Simulation summary

Compound  System  Method  Remark  Energy barrier for Zr interstitial or interstitialcy migration along [-101] [eV]  Energy barrier for Zr interstitial or interstitialcy migration along [1-21] [eV]
Zr diffusion along the coincidence interface of Cu(111) with Al-terminated α-Al2O3(0001)  matched at 13:4 surface cells, rotated by 13.9°, Al2O3 strained by -4.2% and -4.2%  r²SCAN  this method missed its lab check; an idealized interface; metastable, as the host can rebuild around the defect; the cell's two interfaces act on each other across the thin layer  1.50  1.50
Zr diffusion along the coincidence interface of Ir(111) with O-terminated α-quartz SiO2(0001)  matched at 13:4 surface cells, rotated by 13.9°, SiO2 strained by -0.4% and -0.4%  r²SCAN  this method missed its lab check; an idealized interface; metastable, as the host can rebuild around the defect; the defect probably lies lower away from the interface; may depend on the cell's width  1.69  1.69